{"compound": "Si₃Ge₃N₈", "space_group": "R3, #146", "system": "+1.5% uniaxial strain along [0001]", "method": "PBE+D3(BJ)", "remark": "doubtful", "hole effective mass (harmonic mean over directions) [m0]": 1.331}